First-principles data

With PBEsol, we obtain for gold diffusion along the Σ11 (113)[11̄0] symmetric tilt grain boundary in face-centered cubic iridium (remark: the same calculation in r2SCAN missed its lab check) an Em of the Au–vacancy complex on Ir sites, ∥ [11̄0] of 1.72 eV and an Em of the Au–vacancy complex on Ir sites, ∥ [332̄] of 2.76 eV.